{"formula": "BaTeF6", "sg": "#14", "xc": "r2SCAN + SOC", "spin splitting of the valence band [meV]": 0.00, "k-linear spin-splitting coefficient of the valence band [eV Å]": 0.00, "spin-splitting energy ΔE (CB) [meV]": 0.00, "conduction-band spin-splitting coefficient α [eV Å]": 0.00}
{"formula": "zinc orthovanadate (Zn3V2O8)", "sg": "#64", "xc": "r2SCAN + SOC", "spin splitting of the valence band [meV]": 0.00, "k-linear spin-splitting coefficient of the valence band [eV Å]": 0.00, "spin-splitting energy ΔE (CB) [meV]": 0.00, "conduction-band spin-splitting coefficient α [eV Å]": 0.00}
{"formula": "AgSe2Cl", "sg": "P21/c", "xc": "r2SCAN + SOC", "spin splitting of the valence band [meV]": 0.00, "k-linear spin-splitting coefficient of the valence band [eV Å]": 0.00, "spin-splitting energy ΔE (CB) [meV]": 0.00, "conduction-band spin-splitting coefficient α [eV Å]": 0.00}
{"formula": "magnesium germanium phosphide (MgGeP2)", "sg": "#115", "xc": "r2SCAN + SOC", "spin splitting of the valence band [meV]": 0.00, "spin-splitting energy ΔE (CB) [meV]": 0.00}